compound  symmetry  method  formation energy from the elements [eV/atom]
Ga6 Nd1  P4/nbm, #125  DFT (r2SCAN)  -0.39
Cs2 F3 K1  Immm, #71  DFT (r2SCAN)  -2.86
Mg1 Mn2 Zr3  P4/mmm, #123  DFT (r2SCAN)  -0.01
Al1 Mo1 V14  P4/mmm, #123  DFT (r2SCAN)  -0.06
Al5 Ge6 Sr4  Cmc21, #36  DFT (r2SCAN)  -0.46
Cu1 Ir1 Zn4  Cmcm, #63  DFT (r2SCAN)  -0.18
Fe1 O6 Rh2  P-31m, #162  r²SCAN+U  -1.04
As2 Ca1 O7 V1  P21/c, #14  r²SCAN+U  -2.11
Fe6 Nb1 P4  P-6m2, #187  DFT (r2SCAN)  -0.40
(H3O)CF3SO3  P21/c, #14  r²SCAN+rVV10  -1.37
Ag4 Ca1 Mg2 Sr1  R-3m, #166  DFT (r2SCAN)  -0.23
Cr1 O8 Pa2 Pb1  Cmmm, #65  DFT (r2SCAN)  -2.85
Co3 Sc4 Zn1  P4/mmm, #123  DFT (r2SCAN)  -0.34
Li3Ag3CuF8  C2/m  DFT (r2SCAN)  -2.06
Ac1 O6 Pt1 Sn1  P-31c, #163  DFT (r2SCAN)  -1.87
Ag6 In1 Mg8  R-3, #148  DFT (r2SCAN)  -0.11
Y5Rh6Zn  Immm  DFT (r2SCAN)  -0.79
Al2 Cr1 F9  P-3m1, #164  r²SCAN+U  -3.58
Hg1 O8 Rh1 S2  P-1, #2  DFT (r2SCAN)  -1.08
NbCoNiRh  Pmmm  DFT (r2SCAN)  -0.29
Na1 O6 Os1 Y2  P21/c, #14  DFT (r2SCAN)  -2.66
NaPbMgCl6  P-31c  r²SCAN+rVV10  -1.67
C2H7N11  P-1, #2  r²SCAN+rVV10  0.07
MgInNpBr6  P-31c  r²SCAN+U  -1.58